First-principles data

When monoclinic LiGdAg₃Ir₃S₈O₃₂ in C2 is calculated with r²SCAN, the formation energy is -1.35 eV/atom.

When a (100)-oriented surface of cubic antiperovskite Ca₃SiO is calculated with PBEsol, the surface energy is 1.01 J/m2.

When orthorhombic Bi₂PbNi in Pnma is calculated with r²SCAN, the density is 10.49 g/cm³, the energy above competing phases is -23 meV/atom, the cohesive energy is 3.04 eV/atom and the states at Fermi level is 0.38 per eV per atom.

We ran r²SCAN on Ni4Cu2Be3Si3 in P63/mmc and found that its net magnetic moment is 0.00 μB/atom.

When the (101) surface of Na2CuSbS4 in I-4 is calculated with r²SCAN, the surface energy is 0.24 J/m2.

We ran r²SCAN on a (0001)-oriented surface of rhombohedral Ti₆Au₃N₄ in R3m and found that its adsorption energy of whole H2O in r2SCAN is -0.26 eV.

We ran r²SCAN on orthorhombic PtNiFe in Imm2 and found that its shear modulus is 78 GPa and its Young's modulus is 209 GPa.

When Mg3Sc7N9 in Amm2 is calculated with HSE06, the calculated least direct gap is 0.55 eV.

When monoclinic K₂CuV₂O₈ in P2₁ is calculated with r2SCAN+U, the density is 2.92 g/cm³ and the energy above competing phases is 73 meV/atom.

We ran r²SCAN on orthorhombic Pt₅Sc in Cmmm and found that its volume is 15.6 Å³/atom.

We ran HSE06 on hexagonal ScCsTe₂ in P6₃/mmc and found that its calculated band gap is 1.57 eV.

We ran r²SCAN on Ta3Nb7Pd16 in Pmmm and found that its net magnetic moment is 0.00 μB/atom.

When tetragonal HfGe₂O₆ in P4₂/mnm is calculated with r²SCAN, the shear modulus is 128 GPa and the Young's modulus is 326 GPa.

We ran r2SCAN+rVV10 on trigonal Ta₄GaSe₉ in P3m1 and found that its density is 6.04 g/cm³, its energy above competing phases is 193 meV/atom, its cohesive energy is 5.04 eV/atom and its states at Fermi level is 0.45 per eV per atom.

We ran DD-r2SCANH with spin-orbit coupling on Rb4BaCaH8 in Pmna and found that its calculated band gap is 5.47 eV.

When Li4Mg4Ge3Se12 in Pc is calculated with HSE06, the calculated least direct gap is 2.78 eV and the calculated band gap with spin-orbit coupling is 2.69 eV.